Task: estimate the transition-state theory on RPBE//r2SCAN+rVV10 result for the etch step (*Ge)2(*GeH)GeBr + HBr(g) → (*Ge)2GeBr2 + *GeH2 (HBr breaking the Ge-Ge dimer bond) on Ge(100)-2×1 with the dangling bond of every dimer atom saturated by one H (1.28 nm² cell) (remark: r2SCAN+rVV10 missed its lab check on barriers).
Answer: log10 of the rate of crossing the barrier in s⁻¹ (from the gas at 1 Torr, per free site, 25 °C) -22.1, log10 of the rate of crossing the barrier in s⁻¹ (from the gas at 1 Torr, per free site, 250 °C) -11.3 and log10 of the rate of crossing the barrier in s⁻¹ (from the gas at 1 Torr, per free site, 600 °C) -5.4

Task: estimate the transition-state theory on r2SCAN+rVV10 result for the reaction O-AlH2(NMe3)* + H2O → O-AlH(OH)(NMe3)* + H2 (co-reactant's ligand exchange; following O-H* + AlH3(NMe3) → O-AlH2(NMe3)* + H2; the grafted Al is bonded to one O of the surface) on α-cristobalite SiO2(101) with a single-silanol density of 4.9 nm⁻² (1.63 nm² cell) (remark: this method missed its lab check on barriers; a higher saddle may lie on the way).
Answer: log10 of the rate of crossing the barrier in s⁻¹ (from the gas at 1 Torr, per free site, 200 °C) 4.8, log10 of the rate of crossing the barrier in s⁻¹ (from the gas at 1 Torr, per free site, 300 °C) 4.1, log10 of the rate of crossing the barrier in s⁻¹ (from the gas at 1 Torr, per free site, 400 °C) 3.6, log10 of the rate constant of crossing the barrier in s⁻¹ (from the adsorbed state, 100 °C) 7.1, log10 of the rate constant of crossing the barrier in s⁻¹ (from the adsorbed state, 200 °C) 8.1 and log10 of the rate constant of crossing the barrier in s⁻¹ (from the adsorbed state, 300 °C) 8.6